First-principles data

Task: estimate the r2SCAN with HSE06 band edges result for a Sb-on-Sn substitution (Sb(Sn)) in tetragonal SnCd2SiP4 [I-4].
Answer: unpaired-spin count for q = +1 0.00, unpaired-spin count for q = 0 1 and unpaired-spin count for q = -1 0.00

Q: What does r2SCAN with HSE06 band edges give for Ni on W's site in Ca3WO6 [R-3] (site 3a at 0 0 0)?
A: The unpaired-spin count for q = +1 is 1, the unpaired-spin count for q = 0 is 2, the unpaired-spin count for q = -1 is 1, the unpaired-spin count for q = -2 is 0.00, the unpaired-spin count for q = -3 is 1 and the unpaired-spin count for q = -4 is 2.

Task: estimate the r2SCAN with HSE06 band edges result for a Nb-on-Zr substitution (Nb(Zr)) in orthorhombic strontium hexafluorozirconate (SrZrF6) [Cmme].
Answer: unpaired-spin count for q = +1 0.00, unpaired-spin count for q = 0 1 and unpaired-spin count for q = -1 2

Task: estimate the r2SCAN+rVV10 with HSE06 band edges result for Zr on La's site in BaLaAuTeSe2 [Cmcm] (remark: further charges may be stable).
Answer: unpaired-spin count for q = +1 0.00 and unpaired-spin count for q = 0 1

Q: What does r2SCAN+rVV10 with HSE06 band edges give for an As-on-Se substitution (As(Se)) in δ-gallium monoselenide [P6_3mc] (Wyck. 2b, frac. coords. 1/3 2/3 0.61)?
A: The unpaired-spin count for q = 0 is 1 and the unpaired-spin count for q = -1 is 0.00.

Task: estimate the r2SCAN with HSE06 band edges result for interstitial N (N(i)) in tetragonal Be2SrN2 [I4/mcm].
Answer: unpaired-spin count for q = +1 2, unpaired-spin count for q = 0 1 and unpaired-spin count for q = -1 0.00

Q: What does r2SCAN with HSE06 band edges give for Li on Cd's site in CdBe2Se3 [Fdd2] (remark: further charges may be stable)?
A: The unpaired-spin count for q = 0 is 1 and the unpaired-spin count for q = -1 is 0.00.

Task: estimate the r2SCAN with HSE06 band edges result for a N-on-O substitution (N(O)) in orthorhombic Pt2PdMgO6 [Cmmm] (Wyckoff site 8p, x = 0.21, y = 0.37, z = 0).
Answer: unpaired-spin count for q = +1 0.00, unpaired-spin count for q = 0 1 and unpaired-spin count for q = -1 0.00

Q: What does r2SCAN with HSE06 band edges give for interstitial O (O(i)) in 2H delafossite silver aluminium oxide?
A: The unpaired-spin count for q = +2 is 0.00, the unpaired-spin count for q = +1 is 1, the unpaired-spin count for q = 0 is 2, the unpaired-spin count for q = -1 is 1 and the unpaired-spin count for q = -2 is 0.00.

Q: What does r2SCAN with HSE06 band edges give for interstitial Pd (Pd(i)) in orthorhombic palladium(IV) fluoride (PdF4) [Fdd2] (remark: further charges may be stable)?
A: The unpaired-spin count for q = +2 is 2 and the unpaired-spin count for q = +1 is 1.

Q: What does r2SCAN with HSE06 band edges give for antisite Ba on the Bi sublattice (Ba(Bi)) in monoclinic Ba3Bi2P4O16 [C2/c] (remark: further charges may be stable)?
A: The unpaired-spin count for q = 0 is 1 and the unpaired-spin count for q = -1 is 0.00.

Q: What does r2SCAN with HSE06 band edges give for the F vacancy (V(F)) in rhombohedral iridium(III) fluoride (IrF3) [R-3c] (remark: further charges may be stable)?
A: The unpaired-spin count for q = 0 is 1 and the unpaired-spin count for q = -1 is 0.00.

Task: estimate the r2SCAN+rVV10 with HSE06 band edges result for a P-on-Se substitution (P(Se)) in hexagonal Rb2Se2 [P-62m] (on the 2e position, fractional coordinates 0, 0, 0.3).
Answer: unpaired-spin count for q = 0 1 and unpaired-spin count for q = -1 0.00

Q: What does r2SCAN with HSE06 band edges give for interstitial O in ScIn(BO3)2 [R-3]?
A: The unpaired-spin count for q = +2 is 0.00, the unpaired-spin count for q = +1 is 1, the unpaired-spin count for q = 0 is 0.00 and the unpaired-spin count for q = -2 is 0.00.

Task: estimate the r2SCAN with HSE06 band edges result for the O vacancy (V(O)) in rhombohedral Sr2CaB2O6 [R-3m] (remark: further charges may be stable; The perfect crystal gains by a distortion that a defect or a carrier set off in another calculation, so it is probably unstable at 0 K, and these numbers are for the undistorted form).
Answer: unpaired-spin count for q = +2 0.00, unpaired-spin count for q = +1 1 and unpaired-spin count for q = 0 0.00

Q: What does r2SCAN with HSE06 band edges give for interstitial W in ScWN3 [P21/m] (remark: further charges may be stable)?
A: The unpaired-spin count for q = +6 is 0.00, the unpaired-spin count for q = +5 is 1, the unpaired-spin count for q = +4 is 0.00, the unpaired-spin count for q = +3 is 1 and the unpaired-spin count for q = +2 is 0.00.

Q: What does r2SCAN with HSE06 band edges give for antisite Zr on the Si sublattice (Zr(Si)) in gittinsite (ZrCaSi2O7)?
A: The unpaired-spin count for q = +3 is 1, the unpaired-spin count for q = +2 is 0.00, the unpaired-spin count for q = +1 is 1, the unpaired-spin count for q = 0 is 0.00, the unpaired-spin count for q = -1 is 1 and the unpaired-spin count for q = -2 is 0.00.

Q: What does r2SCAN with HSE06 band edges give for a Ni-on-Ge substitution (Ni(Ge)) in orthorhombic Ge2ON2 [Cmc2_1]?
A: The unpaired-spin count for q = +1 is 5, the unpaired-spin count for q = 0 is 4, the unpaired-spin count for q = -1 is 3 and the unpaired-spin count for q = -2 is 2.

Q: What does r2SCAN+rVV10 with HSE06 band edges give for H vacancy in C15H15NO8 [P-1] (site 2i at 0.33 0.85 0.48) (remark: further charges may be stable)?
A: The unpaired-spin count for q = 0 is 1.

Task: estimate the r2SCAN with HSE06 band edges result for a Eu-on-Ba substitution (Eu(Ba)) in monoclinic Ba3NF3 [P2_1/m] (on the 2e position, fractional coordinates 0.08, 0.25, 0.37).
Answer: unpaired-spin count for q = +2 5, unpaired-spin count for q = +1 6 and unpaired-spin count for q = 0 7

Task: estimate the r2SCAN with HSE06 band edges result for a Ce-on-Sr substitution (Ce(Sr)) in triclinic WSrON2 [P1] (at (0.74, 0.77, 0.75), Wyckoff 1a) (remark: further charges may be stable).
Answer: unpaired-spin count for q = +2 0.00 and unpaired-spin count for q = +1 1

Q: What does r2SCAN with HSE06 band edges give for a H interstitial defect (H(i)) in barium tungsten oxide-II?
A: The unpaired-spin count for q = +1 is 0.00, the unpaired-spin count for q = 0 is 1 and the unpaired-spin count for q = -1 is 0.00.

Q: What does r2SCAN+rVV10 with HSE06 band edges give for a Ru interstitial defect (Ru(i)) in 2H-tungsten(IV) sulfide?
A: The unpaired-spin count for q = +2 is 0.00, the unpaired-spin count for q = -1 is 1 and the unpaired-spin count for q = -2 is 0.00.

Task: estimate the r2SCAN with HSE06 band edges result for a Nb-on-Mo substitution (Nb(Mo)) in orthorhombic aluminium molybdate (crystallographic site 8d, x/a = 0.15, y/b = 0.1, z/c = 0.38).
Answer: unpaired-spin count for q = +2 1, unpaired-spin count for q = +1 0.00, unpaired-spin count for q = 0 1 and unpaired-spin count for q = -1 0.00

Task: estimate the r2SCAN with HSE06 band edges result for interstitial O (O(i)) in tetragonal Ta3Ba2CsO10 [P4/mmm].
Answer: unpaired-spin count for q = +2 2, unpaired-spin count for q = +1 1, unpaired-spin count for q = 0 0.00 and unpaired-spin count for q = -2 0.00

Task: estimate the r2SCAN with HSE06 band edges result for the Si vacancy (V(Si)) in tetragonal zinc orthosilicate (Zn2SiO4) [I-42d] (remark: further charges may be stable).
Answer: unpaired-spin count for q = -4 0.00

Task: estimate the r2SCAN+rVV10 with HSE06 band edges result for the Cl vacancy (V(Cl)) in cubic caesium hexachlorogermanate (Cs2GeCl6) [Fm-3m].
Answer: unpaired-spin count for q = +1 0.00, unpaired-spin count for q = 0 1 and unpaired-spin count for q = -1 0.00

Q: What does r2SCAN with HSE06 band edges give for a Mo-on-Ta substitution (Mo(Ta)) in monoclinic ditantalum pentoxide (Ta2O5) [Cm] (at (0.48, 0, 0.45), Wyckoff 2a) (remark: further charges may be stable)?
A: The unpaired-spin count for q = +1 is 0.00, the unpaired-spin count for q = 0 is 1, the unpaired-spin count for q = -2 is 1 and the unpaired-spin count for q = -3 is 2.

Task: estimate the r2SCAN with HSE06 band edges result for interstitial Cd (Cd(i)) in orthorhombic BeCdSe2 [Pna2_1].
Answer: unpaired-spin count for q = +2 0.00, unpaired-spin count for q = +1 1, unpaired-spin count for q = 0 0.00 and unpaired-spin count for q = -1 1

Q: What does r2SCAN with HSE06 band edges give for Mo on Si's site in Si2ON2 [Cmc21] (remark: further charges may be stable)?
A: The unpaired-spin count for q = +2 is 0.00, the unpaired-spin count for q = +1 is 1, the unpaired-spin count for q = 0 is 2, the unpaired-spin count for q = -2 is 2 and the unpaired-spin count for q = -3 is 1.

Task: estimate the r2SCAN+rVV10 with HSE06 band edges result for a vanadium-on-Hg substitution in tetragonal BeHgTe2 [I-42d] (remark: further charges may be stable).
Answer: unpaired-spin count for q = +1 2, unpaired-spin count for q = 0 3 and unpaired-spin count for q = -1 4

Q: What does r2SCAN with HSE06 band edges give for Te on Zn's site in Zn2MoO4(TeO3) [P21] (site 2a at 0.02 0 0.26) (remark: further charges may be stable)?
A: The unpaired-spin count for q = +4 is 0.00, the unpaired-spin count for q = +2 is 0.00, the unpaired-spin count for q = 0 is 0.00, the unpaired-spin count for q = -1 is 1 and the unpaired-spin count for q = -2 is 0.00.